Calculated properties

r2SCAN on r2SCAN+rVV10 geometries gives a surface W atom (bonded to 10 W, and to O of the adsorbate; 0.1 Å above the adsorbate-free surface's top heavy atom; one of 4 alike) beside reacted BuPO3H2 (split into C4H10O2P (on W) and OH (on W)) on adsorbate-free W(110) (adsorbate coverage of 0.67 per nm²) (remark: other products may be lower) a ground-state q_Bader(W) of 0.22 e, a Bader atomic charge q(W) in the core-hole final state, hole charge counted of -0.36 e and a highest minus lowest initial-state W 4f7/2 core-level shift (CLS) among like atoms of 0.13 eV.